DFT results

At the r²SCAN level, the (0001) facet of CdAlGe3Si3AsS [R3m, #160] (remark: may be polar) shows a surface energy of 0.92 J/m2. At the r2SCAN+rVV10 level, the (210) facet of Rb3AsTe3 [C2/c, #15] shows a surface energy of 0.25 J/m2. At the r²SCAN level, the (100) facet of Ti5Ge2N8 [Cmmm, #65] shows a surface energy of 1.40 J/m2. According to r²SCAN, the (100) surface of CdV4O11 [C2/m] has a surface energy of 0.51 J/m2. At the r²SCAN level, the (071) facet of Cr5C4N [Amm2, #38] (treated as non-magnetic) shows a surface energy of 3.79 J/m2. At the r²SCAN level, the (10-11) facet of Al5CN4 [R3m, #160] shows a surface energy of 2.01 J/m2. According to r²SCAN, the (10-13) surface of Si11As4 [P-3m1] has a surface energy of 1.20 J/m2. According to r²SCAN, the (111) surface of CsNbO2F2 [Pc] has a surface energy of 0.48 J/m2. According to r²SCAN, the (010) surface of SrTiO3 [Ima2] has a surface energy of 1.17 J/m2. At the r²SCAN level, the (103) facet of CsBaSb [P4/nmm, #129] shows a surface energy of 0.25 J/m2. According to r2SCAN+rVV10, the (111) facet of SnPo [Fm-3m, #225] (remark: may be polar) has a surface energy of 0.56 J/m2. At the r²SCAN level, the (001) facet of BaMgPt2O6 [Pnma, #62] shows a surface energy of 0.91 J/m2. At the r²SCAN level, the (100) surface of SrLaAlSiO6 [F-43m] (remark: may be polar) shows a surface energy of 1.72 J/m2. At the r²SCAN level, the (111) facet of D022 TaNi3 [I4/mmm, #139] (treated as non-magnetic) shows a surface energy of 2.84 J/m2. According to r²SCAN, the (11-1) surface of MnFeAs2 [C2/m] has a surface energy of 0.69 J/m2. At the r²SCAN level, the (111) facet of BaSn4 [Cmcm, #63] shows a surface energy of 0.38 J/m2. According to r²SCAN, the (103) facet of Ba3Mg2As2F4 [I4/mmm, #139] has a surface energy of 0.63 J/m2. According to r2SCAN+rVV10, the (100) surface of Na3W2O7 [P21/c] has a surface energy of 0.55 J/m2. According to r2SCAN+rVV10, the (001) facet of ReB2S4 [P-1, #2] has a surface energy of 0.15 J/m2. At the r²SCAN level, the (110) facet of DyGa2Sn14 [F-43m, #216] shows a surface energy of 0.60 J/m2. At the r2SCAN+rVV10 level, the (011) facet of TaSb3O8 [P-1, #2] shows a surface energy of 0.90 J/m2. At the r²SCAN level, the (10-11) facet of Co4Sn6Te3S3 [R3, #146] (treated as non-magnetic) (remark: may be polar) shows a surface energy of 0.76 J/m2. At the r²SCAN level, the (102) facet of ZnMnS2 [I-42d, #122] shows a surface energy of 0.59 J/m2. At the r²SCAN level, the (210) facet of Li2CuBi [F-43m, #216] shows a surface energy of 0.61 J/m2. At the r²SCAN level, the (10-14) facet of Mg2SnTa2O9 [R-3c, #167] shows a surface energy of 1.07 J/m2. According to r²SCAN, the (10-11) surface of Y6Sc7Te14 [R-3] (remark: perhaps lowered by a distortion) has a surface energy of 0.48 J/m2. According to r2SCAN+rVV10, the (111) surface of Cd2SbAs [P21/c] has a surface energy of 0.56 J/m2. At the r²SCAN level, the (101) surface of Co5Ge2B [I4/mcm] shows a surface energy of 1.48 J/m2. According to r²SCAN, the (100) surface of Fe7Ga4Al20 [Pm-3] (no spin) (remark: may be polar) has a surface energy of 1.65 J/m2. According to PBEsol, the (001) surface of Li3NiIr5Zn [Cm] (no spin) has a surface energy of 1.86 J/m2. At the r2SCAN+rVV10 level, the (121) facet of AgAlGeSe4 [I-4, #82] shows a surface energy of 0.65 J/m2. At the r²SCAN level, the (111) facet of AgCdSCl [P4/mmm, #123] (remark: perhaps lowered by a distortion) shows a surface energy of 0.33 J/m2.